Q: What does r²SCAN give for the Ta8Pt (001) surface (No. 69) (t_film = 20.5 Å)?
A: The nearest-neighbor distance averaged over all atoms is 2.782 Å, the geometric slab thickness excluding atomic radii is 18.21 Å and the minimum nearest-neighbour distance is 2.745 Å.

Q: What does GGA-PBEsol give for the Hf3Zr2CN4 (110) surface (No. 139) (t_film = 4.5 Å)?
A: The nearest-neighbor distance averaged over all atoms is 2.198 Å, the geometric slab thickness excluding atomic radii is 2.326 Å and the minimum nearest-neighbour distance is 2.161 Å.

Task: estimate the r²SCAN+rVV10 result for a sheet of SnBiSe (No. 156) (1L nanosheet).
Answer: nearest-neighbor distance averaged over all atoms 2.845 Å, vertical distance between the top and bottom atoms 9.921 Å and cell parameter a 4.160 Å

Task: estimate the HSE06 result for the Ca4PbTe5 (110) surface (No. 139) (t_film = 9.5 Å).
Answer: nearest-neighbor distance averaged over all atoms 3.138 Å, geometric slab thickness excluding atomic radii 6.539 Å and minimum nearest-neighbour distance 3.083 Å